- Ir(111) (clean surface), surface Ir atom (bonded to 9 Ir, and to S of the adsorbate; 0.3 Å above the adsorbate-free surface's top heavy atom) beside reacted SF6 (split into F3S (on Ir) and 3 × F (on Ir)), coverage 0.98 per nm²: r2SCAN on r2SCAN+rVV10 geometries (remark: other products may be lower) initial-state Bader charge of Ir (no core hole) 0.00 e, final-state partial charge on Ir from Bader analysis, including the charge of the core hole -0.16 e